Calculated properties

silicon-doped wurtzite Al0.75Sc0.25N (6.25% of the cation sites) with 2.08% compensating cation vacancies, film orientation (0001), -1% biaxial strain, Al32Sc12Si3N48 simulation cell, one quasi-random structure by r²SCAN+rVV10 (remark: the same calculation in HSE06 missed its lab check) → theoretical energy gap (counting any defect levels) 3.2 eV
reaction Rh(acac)(cod)(g) → Rh(s) + CH2CO(g) + 5 C2H2(g) + CO(g) + 7/2 H2(g), acac: acetylacetonate, cod: 1,5-cyclooctadiene by ωB97M(2) with measured sublimation enthalpies (remark: the same calculation in ωB97M-V missed its lab check) → reaction enthalpy at 298 K 13.61 eV
gas-phase dissociation BMe2(OtBu) → BMe2 + OtBu by B2GP-PLYP-D3(BJ)//ωB97X-D3(BJ) (remark: not checked against measurements) → energy required to break the bond at T = 0 K 5.77 eV
oxygen vacancy in amorphous In–Ga–Zn–O (In:Ga:Zn = 2:3:1), mean over 3 sampled sites, local environment of O: 2 In + 1 Ga by HSE06 (remark: a learned potential made the glass; not checked against measurements; the RPA puts such levels lower in energy; some of its traps are shallow in r2SCAN, and may ionise in a larger cell) → (2+/0) CTL below the CBM 0.15 eV, EC − ε(+2/0) after any downhill hop in each charge state 0.17 eV, +2/0 transition level below the conduction band, with both charges kept at one site 0.32 eV
alpha-TeO2 (space group P41212), Ta on Te's site by DD-RSH-CAM (remark: this method missed its lab check) → highest stable charge state 1 e, minimum stable charge state -1 e
an isolated pair of neutral P and Lu atoms, lowest electronic state found, relative to the separate atoms by scalar-relativistic r²SCAN (remark: not checked against measurements) → interaction potential at an internuclear distance of 0.25 Å 9972.5 eV, interaction potential at an internuclear distance of 0.3 Å 6317.2 eV, interaction potential at an internuclear distance of 0.35 Å 4213.2 eV, interaction potential at an internuclear distance of 0.4 Å 2926.5 eV, interaction potential at an internuclear distance of 0.45 Å 2083.7 eV, interaction potential at an internuclear distance of 0.5 Å 1503.0 eV
non-crystalline InGaZnO4, O atom (bonded to 1 Ga and 2 Zn; to 1 Ga and 3 Zn without the defect; 2.69 Å from the defect) at an O vacancy holding two H (charge +2; as one H on metal and a hydroxyl; the missing O was bonded to 1 In, 1 Ga and 1 Zn; nearest metals Ga at 1.8 Å, In at 2.4 Å, Zn at 2.5 Å, Zn at 3.0 Å and Ga at 3.6 Å) by LAK on r²SCAN geometries (remark: such values missed their lab check; a learned potential made the glass) → electric quadrupole coupling constant C_Q of the O-17 nucleus 3.70 MHz
Sn substituting for Al at the Σ5 (310)[001] symmetric tilt grain boundary in CsCl-type NiAl, one solute atom per 0.78 nm² by RPBE (remark: not checked against measurements) → Rice-Wang ΔW_sep per solute, no solute migration to a better surface site after cleavage (< 0 embrittling) -0.46 eV
the gas-phase dissociative electron attachment e⁻ + ZnHCl → ZnCl⁻ + H by PBE0-D3(BJ)//ωB97X-D3(BJ) (remark: not checked against measurements) → Eth (thermochemical, 0 K) 1.19 eV
Mo(C6H6)2 adsorbed on hydroxylated monoclinic HfO2(-111), with 2.3 terminal OH and 2.3 bridging OH per nm², coverage 0.76 per nm², intact by RPBE-D3//r²SCAN+rVV10 (remark: not checked against measurements) → E_ads (negative for stable adsorption) -0.71 eV
gas-phase reaction Si(nPr)(OMe)3 + NH3 → Si(NH2)(OMe)3 + C3H8 by CCSD(T)//PBE0-D3(BJ) (remark: not checked against measurements; the barrier from the reactants' complex may be much higher) → one-step activation enthalpy at 298 K relative to the separated reactants 212.1 kJ/mol
bare Ru(0001) surface relative to amorphous HfO2 with 6.7 OH nm⁻², initial uptake of HfCl4 after the inhibitor benzaldehyde (100 Pa; a layer with a one-molecule gap in each cell wherever it stays), P_prec = 10 Pa by transition-state theory on rev-vdW-DF2//r²SCAN+rVV10 (no better than guessing on published processes) (remark: this method missed its lab check on sticking probabilities; first steps on ideal surfaces, not a film's selectivity; one patch of a glass that a learned potential made; the limits are for a further step that takes 1 s or no time; this approach missed its lab check on selectivity; uptake on HfO2 may be too high; uptake on Ru(0001) may be too high) → lower limit of the common logarithm of the Ru(0001)-to-HfO2 uptake-rate ratio at 250 °C -3.2, lower limit of the common logarithm of the Ru(0001)-to-HfO2 uptake-rate ratio at 350 °C -5.4, upper limit of log10 of the uptake rate on Ru(0001) over that on HfO2 at 250 °C -0.9, upper limit of log10 of the uptake rate on Ru(0001) over that on HfO2 at 350 °C -1.4